Calculated properties

## gas-phase reaction [IrCl(CO)2]2 → 2 IrCl(CO)2
CCSD(T)//PBE0-D3(BJ) results
remark: not checked against measurements
dissociation enthalpy (T = 298 K): 242.8 kJ mol⁻¹